DFT results

r2SCAN meta-GGA predicts that interstitial F at the Σ3 (112)[1-10] symmetric tilt grain boundary in L12 Al3Sc (solute coverage of 0.61 nm⁻²) (remark: not checked against measurements) has a segregation energy at the most favourable site relative to the corresponding bulk Al₃Sc site, negative if bound of -1.14 eV.